Calculated properties

Calculations on rock-salt SnS (space group Fm-3m) with RPBE yield a longitudinal wave velocity of the polycrystalline aggregate of 4.289 km/s, a v_t (polycrystal) of 2.473 km/s and an elastic-constant Debye temperature T_D of 276.1 K. As measured, SnS (Pnma) has a longitudinal speed of sound of 3715 m/s, or 3.715 km/s (ultrasonic pulse echo) and a transverse speed of sound of 1.701 km/s (ultrasonic pulse echo). As measured, SnS (phase not stated) has a Debye temperature of 270 K (80 K).
Calculations on Mg2Ge2N3Cl3 (space group R3) with PBEsol+D3 yield a calculated band gap of 1.67 eV.
With DFT-PBE, we obtain for tetragonal Zn₄SSe₂Te (space group I4̄) a c13 of 44.17 GPa, a c33 of 77.68 GPa and a c44 of 36.27 GPa.
With DFT-PBE, we obtain for trigonal Ga₃Al₃As₂PSb₃ (space group P31c) an atomic volume of 26.1 A^3/atom.